DFT results

compound; symmetry; method; Re(ε) at 633 nm; Im(ε) at 633 nm
LaAlSi2; P-3m1; r2SCAN; 2.1; 17
Ti3PdC; I4/mcm; r2SCAN; 5.5; 16
Sr4InGa2; R-3m; r2SCAN; -5.1; 16
W2RuB2; Immm; r2SCAN; -0.13; 32
Er3NiSi3; C2/m; r2SCAN; 6.0; 14
MgIrSn; Pnma; r2SCAN; 0.57; 15
Y2NiIr2; Immm; r2SCAN; -1.3; 20
YScSb2; Pmmn; r²SCAN+rVV10; 7.8; 14
ThMgHg; P-62m; r2SCAN; -16; 27
Ca3Zn9In2; Immm; r2SCAN; -15; 23
Ba2Au4ZnSn3; P-4m2; r2SCAN; -4.6; 19
Y2CoAu; P4/mmm; r2SCAN; 1.4; 12